{"compound": "TiHfCN", "space_group": "I-4m2", "system": "neutral carbon vacancy (next to 2 Hf and 4 Ti), 32-atom cell", "method": "r²SCAN", "avg. 1NN radial relaxation around the defect (+ outward, − inward) [Å]": 0.109, "maximum atomic displacement in the host lattice [Å]": 0.126}